Calculated properties

According to BLYP, WVO$_4$ [Pmn2$_1$] (remark: doubtful: it includes the strain energy of another functional's geometry) has a ΔE$_f$ of -2.26 eV per atom.